Ge on Si's site next to Mg on Si's site in β-Si3N4 in P63/m (charge -1, spin 1/2, about Cs symmetry, nucleus: Si with 4 N at 1.65 to 1.77 Å, 3.48 Å from the atom with the most spin, mean of 2 alike) was studied in DD-PBE0 on HSE06 geometries (remark: the isotropic part lacks core polarization), where its isotropic part of the ²⁹Si hyperfine tensor equals 3.20 MHz and its axial component b of the ²⁹Si hyperfine tensor (A∥ = a + 2b) equals -0.44 MHz.
Within PBEsol on HSE06 geometries, a defect pair of a magnesium atom occupying a silicon lattice site and antisite silicon on the carbon sublattice (Mg_Si–Si_C) in 4H-silicon carbide (4H polytype, charge +1, spin 1/2, on the hexagonal site of Si and the quasi-cubic site of C, about Cs symmetry, nucleus: Si with 3 C at 1.86 to 1.89 Å and 1 Si at 2.47 Å, 2.47 Å from the atom with the most spin, mean of 2 alike) (remark: this charge is never the stable one; the isotropic part lacks core polarization) is found to have an isotropic part of the ²⁹Si hyperfine tensor of -92.2 MHz and an axial component b of the ²⁹Si hyperfine tensor (A∥ = a + 2b) of -19.7 MHz.
Sulfur on a lattice site (S_Si) in silicon-I (charge +1, spin 1/2, about Td symmetry, nucleus: Si with 4 Si at 2.35 to 2.36 Å, 3.86 Å from the atom with the most spin, mean of 12 alike) was studied in HSE (remark: the isotropic part lacks core polarization), where its isotropic part of the ²⁹Si hyperfine tensor equals -3.76 MHz and its axial component b of the ²⁹Si hyperfine tensor (A∥ = a + 2b) equals -0.43 MHz.
A chromium atom occupying a silicon lattice site (Cr_Si) in sinoite (disilicon dinitride oxide) (charge -2, spin 2, about C1 symmetry, nucleus: Si with 1 O at 1.58 Å and 3 N at 1.74 to 1.75 Å, 2.98 Å from the atom with the most spin) was studied in DD-PBE0 on HSE06 geometries (remark: the isotropic part lacks core polarization), where its isotropic part of the ²⁹Si hyperfine tensor equals -3.93 MHz and its axial component b of the ²⁹Si hyperfine tensor (A∥ = a + 2b) equals -0.54 MHz.